BeZn2CdTe4 [P-42m] by PBEsol → volume 27.8 Å³/atom